Computed values

When a Ru atom (in O3Ru; bonded to 3 O, and to Si and 2 Co of the surface) of reacted RuO4 (split into O3Ru (on Co and Si) and O (on Co and Si)) on CoSi2(111) (bare, Si-Co-Si termination) (θ = 0.91 nm⁻²) is calculated with r2SCAN+rVV10 (remark: other products may be lower), the shortest bond length Ru-O is 2.01 Å, the longest bond length Ru-O is 2.10 Å, the bond length Ru-Si (to the surface) is 2.36 Å, the shortest bond length Ru-Co (to the surface) is 2.59 Å, the longest bond length Ru-Co (to the surface) is 2.62 Å and the height above the adsorbate-free surface's top heavy atom is 0.9 Å.